| Compound | Symmetry | System | Method | Result |
|---|---|---|---|---|
| SnAg4Se5 | - | (001) slab, ca. 8 Å thick | DFT-r2SCAN | mean density of states in a window of roughly ±0.2 eV centred on E_F 0.524 states/eV per atom |
| Ag6AsPO8 | R3, no. 146 | - | MACE-MPA-0 (machine-learned potential) | bulk elastic modulus 60 GPa |
| (001)-oriented Rh3TiZr2 surface | Immm, no. 71 | 7.3 Å thin film | DFT-HSE06 | work function Φ 3.89 eV |
| (110)-oriented ZnNi4 surface | I4/m, no. 87 | 11.8 Å thin film | DFT-PBEsol | net magnetic moment μ 0.32 μ_B/atom |